DFT results

We ran HSE12s on a sheet of Sn2SeTe (-1% biaxial strain in its plane) and found that its electron effective mass is 0.14 electron masses.
When Cl6Ge2Pb in C2/m, no. 12 (-2% uniaxial deformation along [100]) is calculated with r2SCAN meta-GGA, the electron effective mass is 0.54 electron masses.
We ran r2SCAN meta-GGA on LiIBr2 in P63/mmc and found that its electron effective mass is 0.38 electron masses.
When InS in Pnnm, no. 58 (+0.5% uniaxial deformation along [001]) is calculated with DFT (PBEsol) (remark: doubtful: it relaxed to a cell whose proportions differ from the given one's by over 8%), the electron effective mass is 0.24 electron masses. In the lab, unstrained InS (orthorhombic, Pnnm) shows an electron mass of 0.4 m_e.
We ran DFT (PBEsol) on LaScO3 in P3m1 and found that its electron effective mass is 1.01 electron masses.
We ran GFN1-xTB (tight binding) on anatase O2Ti in I4_1/amd, no. 141 (under +3.38% shear between [001] and [100]) (remark: doubtful) and found that its electron effective mass is 1.12 electron masses. As measured, unstrained O2Ti (anatase, I41/amd) has an electron mass of 1 m_e (single crystal).
We ran r2SCAN+D3(BJ) on C6H10Br2HgN2S4 in P-1, no. 2 (at 1.5 GPa) and found that its electron effective mass is 2.15 electron masses.
When ordered Cd0.5Zn0.5Se0.75Te0.25 in C2, no. 5 is calculated with HSE06 hybrid DFT, the electron effective mass is 0.11 electron masses.
When Li2MgBr4 in Cmmm is calculated with HSE06 hybrid DFT, the electron effective mass is 0.31 electron masses.
We ran DFT (PBEsol) on LaTiNO2 in Pmma (remark: doubtful: two programs disagree under PBEsol) and found that its electron effective mass is 0.53 electron masses.
We ran r2SCAN+D3(BJ) on PtSSe3Zr in Pm, no. 6 (remark: doubtful) and found that its electron effective mass is 0.47 electron masses.
When Fr2H4Ni in I4/mmm, no. 139 is calculated with DFT (PBEsol), the electron effective mass is 0.50 electron masses.
We ran r2SCAN meta-GGA on AuCs3Ge4 in Pmmn, no. 59 (-1% uniaxial deformation along [010]) and found that its electron effective mass is 0.68 electron masses.
We ran HSE06 hybrid DFT on CoCsS2 in R3m, no. 160 (remark: doubtful) and found that its electron effective mass is 0.53 electron masses.
When ordered Hf0.5Ti1.5SiC3 in P3m1, no. 156 is calculated with r2SCAN meta-GGA, the electron effective mass is 0.75 electron masses.
When C13H6S12 in P-1, no. 2 (at 0.5 GPa) is calculated with HSE12, the electron effective mass is 2.87 electron masses.
When GeLi2Te3 in Cm, no. 8 (Cm configuration) is calculated with WC, the electron effective mass is 0.17 electron masses.
We ran SG4 on C2H3AgClN in P2_1/m, no. 11 (at 1.5 GPa) and found that its electron effective mass is 1.88 electron masses.
We ran PBEsol+D3(BJ) on Al4GaNP4 in Imm2 (+1% uniaxial strain along [001]) and found that its electron effective mass is 0.19 electron masses.
When HfZrSi4C6 in Cm (-1% biaxial strain in the (001) plane) is calculated with HSE06 hybrid DFT, the electron effective mass is 0.33 electron masses.
We ran DFT (PBEsol) on NaO5PSn in C2/c, no. 15 and found that its electron effective mass is 0.49 electron masses.
We ran DFT (PBEsol) on IMgSbTe2 in C2/m, no. 12 and found that its electron effective mass is 0.25 electron masses.
We ran r2SCAN meta-GGA on CaF6Si in R-3, no. 148 and found that its electron effective mass is 0.58 electron masses.
We ran DFT (PBEsol) on Au2KP in I-42d, no. 122 and found that its electron effective mass is 0.11 electron masses.